According to r2SCAN, the C-H pair (interstitial C and interstitial H) in Ru (space group P63/mmc) (96-site supercell) has a C–H distance in the lowest-energy configuration found of 4.26 angstrom.

At the ωB97X-D3(BJ) level, the gas-phase abstraction Ni(N,N,N',N'-tetramethylethylenediamine)Cl2 + NH2 → Ni(CH3N(CH2)CH2CH2N(CH3)CH3)Cl2 + NH3 (tmeda: tetramethylethylenediamine) shows a length of the reacting C–H bond in the first reactant of 1.10 angstrom, a Mayer bond order of the reacting C-H bond in the first reactant of 0.94, a Hirshfeld charge of Ni in the first reactant of 0.28 e and a reaction-centre C charge in the first reactant by Hirshfeld partitioning of -0.06 e.

According to ωB97X-D3(BJ), the B(CH2)(CH3)2 + H2O abstraction channel of the gas-phase B(CH3)3 + OH reaction has a length of the reacting C–H bond in the first reactant of 1.11 angstrom, a Mayer bond order of the reacting C-H bond in the first reactant of 0.91 and a reaction-centre C charge in the first reactant by Hirshfeld partitioning of -0.22 e.

According to ωB97X-D3(BJ), the gas-phase abstraction Pt(CH3)3Cp + CH3 → Pt(CH2)(CH3)2Cp + CH4 has a length of the reacting C–H bond in the first reactant of 1.10 angstrom, a Mayer bond order of the reacting C-H bond in the first reactant of 0.94, a Hirshfeld charge of Pt in the first reactant of 0.49 e and a reaction-centre C charge in the first reactant by Hirshfeld partitioning of -0.22 e.

At the ωB97X-D3(BJ) level, the gas-phase abstraction Ru(cod)(CO)3 + NH2 → Ru(cyclo[CH2CH2CHCHCH2CHCHCH])(CO)3 + NH3 (cod: 1,5-cyclooctadiene) shows a length of the reacting C–H bond in the first reactant of 1.10 angstrom, a Mayer bond order of the reacting C-H bond in the first reactant of 0.94, a Hirshfeld charge of Ru in the first reactant of 0.27 e and a reaction-centre C charge in the first reactant by Hirshfeld partitioning of -0.07 e.

According to ωB97X-D3(BJ), the reactant complex of the gas-phase abstraction W((CH3)3CN)2(N(CH3)2)2 + H → W((CH3)3CN)2(CH3NCH2)(N(CH3)2) + H2 (doublet) has a length of the C–H bond that is cleaved in the reaction of 1.11 angstrom, a Mayer bond order (MBO) of the C–H bond cleaved during the reaction of 0.93, an interatomic distance for the H-H bond made in the reaction of 2.85 angstrom and a MBO(H–H) for the bond made in the reaction of 0.00.

According to ωB97X-D3(BJ), the transition state of the gas-phase oxidative addition Rh(Me-amd)(CO)2 + CH4 → RhH(Me-amd)(CH3)(CO)2 (singlet path; Me-amd: N,N'-dimethylacetamidinate) has an interatomic distance R(C-H) of the cleaving bond of 1.54 angstrom, a bond order (Mayer) of the C–H bond undergoing cleavage of 0.37, a d(Rh–C) of the forming bond of 2.17 angstrom, a Mayer bond order of the incipient Rh···C bond of 0.66, a d(Rh–H) of the forming bond of 1.57 angstrom and a Mayer bond order of the incipient Rh···H bond of 0.66.

According to ωB97X-D3(BJ), the transition state of the gas-phase abstraction Ir(EtCp)(CO)2 + OH → Ir(cyclo[C(CH2CH2)CHCHCHCH])(CO)2 + H2O (reaction path with 2S+1 = 2) has an interatomic distance R(C-H) of the cleaving bond of 1.23 angstrom, a bond order (Mayer) of the C–H bond undergoing cleavage of 0.66, a d(O–H) of the forming bond of 1.29 angstrom and a Mayer bond order of the incipient O···H bond of 0.41.